First-principles data

Formula & Symmetry & Theory & Result \\
\hline
ordered HgTe$_{0.5}$S$_{0.5}$ & P$\bar{4}$m2 & HSE & theoretical E$_{g}$ 0.00 eV \\
Na$_{3}$BaSr$_{2}$P$_{3}$ & Amm2 & GGA-PBE & directionally averaged hole effective mass (harmonic mean) 0.319 m_0; ΔE$_{mix}$ vs. P$\bar{6}$2m NaSrP and P$\bar{6}$2m NaBaP 3.538 meV/atom \\
Ba$_{2}$HFCl$_{2}$ & P$\bar{4}$m2 & PBE0@PBE & theoretical E$_{g}$ 5.78 eV \\
Ta$_{2}$W$_{2}$Mo$_{2}$As$_{5}$P & Cm & SevenNet-l3i5 (machine-learned potential) & volume per atom 16.7 Å^3/atom \\